DFT results

Crystal, Case, Theory, Remark, Electron barrier shift ΔΦe at the upper interface (nonstoichiometric minus stoichiometric) [eV]
shorted metal-ferroelectric-metal structure of Pca2_1 ZrO2(001) with Ti-terminated TiN(111) as top and bottom electrodes, "8 cation planes thick, rock-salt TiN strained to fit the film, abrupt single-domain model, polarization counted from cubic fluorite, with 1/2 H added for each outermost cation at its top interface, polarized toward the top interface", RPBE on r2SCAN+rVV10 geometries, "not checked against measurements; a band edge is near the Fermi level in r2SCAN+rVV10, so carriers may spill into the film in the reference capacitor; electrons in the film probably pin an interface's barrier in the reference capacitor", 0.33
W(110)/wz-Al0.67Sc0.33N(0001)/W(110) heterostructure under short-circuit conditions, "8 cation planes thick, ordered alloy with zigzag chains of the rarer cation, bcc W strained to fit the film, abrupt single-domain model, with 1/3 N removed for each outermost cation at its top interface, polarized away from the top interface", LDA on r2SCAN+rVV10 geometries, not checked against measurements, -0.03
shorted thin-film capacitor of wurtzite-structured AlN(0001) with Ti-terminated TiN(111) as top and bottom electrodes, "8 cation planes thick, rock-salt TiN strained to fit the film, abrupt single-domain model, with 2/3 N added for each outermost cation at its top interface, polarized toward the top interface", TASK on r2SCAN+rVV10 geometries, not checked against measurements; sensitive to spin in the reference capacitor, 0.43
"MFM capacitor at V = 0 (film: Pca21 HfO2 (111), both electrodes: Ru (0001))", "6 cation planes thick, hcp Ru strained to fit the film, abrupt single-domain model, polarization counted from cubic fluorite, with 1/2 O added for each outermost cation at its top interface, polarized toward the top interface", LDA on r2SCAN+rVV10 geometries, not checked against measurements, 0.42